Calculated properties

PBEsol run on HfO₂:Nd (Pca2₁, 18.8% cation-site substitution, 4.69% of O sites vacant for charge balance), zero pressure, one Hf₂₆Nd₆O₆₁ SQS (remark: the polar phase is strongly distorted) finished: mean static permittivity (at fixed strain) = 24.5, static permittivity along the long axis a (at fixed strain) = 22.8, static permittivity along b (at fixed strain) = 25.3, static permittivity along the polar axis c (at fixed strain) = 25.3
LDA run on TiO₂ in the rutile structure with N on 1 of the O sites and H on 1 of the interstitial sites in 8 formula units, minimum-energy arrangement among those tried, cell and ions relaxed to zero stress, Cm, a ≤ b along the undistorted rutile axes, single-domain state, fixed cell, 0 K (remark: the same calculation in r2SCAN+rVV10 missed its lab check; undoped rutile TiO2 comes out much too soft) finished: mean static permittivity = 194, static permittivity along a = 145, static permittivity along b = 191, static permittivity along c = 246
r2SCAN+rVV10 run on tetragonal (P42/nmc) HfO2 with Ba on 3.12% of the cation sites and compensating vacancies on 1.56% of the O sites, clamped to the polar phase's (001) plane at +1% biaxial strain, in its own lowest orientation, one quasi-random Hf31BaO63 cell (remark: this method missed its lab check; the tetragonal cell is distorted, and is tetragonal only on average) finished: mean static permittivity (at fixed strain) = 33.2, static permittivity normal to the film (at fixed strain, with its fourfold axis in the film's plane) = 37.1, lowest principal static permittivity (at fixed strain) = 24.4, middle principal static permittivity (at fixed strain) = 31.8, highest principal static permittivity (at fixed strain) = 43.3
PBEsol run on polar orthorhombic (Pca21) HfO2 with Sn on 3.12% of the cation sites and uncompensated vacancies on 1.56% of the O sites, stress-free, one quasi-random Hf31SnO63 cell (remark: not checked against measurements) finished: mean static permittivity (at fixed strain) = 22.9, mean optical permittivity = 5.25, static permittivity along the long axis a (at fixed strain) = 20.6, static permittivity along b (at fixed strain) = 24.8, static permittivity along the polar axis c (at fixed strain) = 23.3